Calculated properties

Q: What does DFT (PBEsol) give for TiNi$_{2}$Pd [P4/mmm, No. 123]?
A: The energy of mixing from TiPd3 and TiNi3 in the Pm-3m structure is 30.41 meV/atom.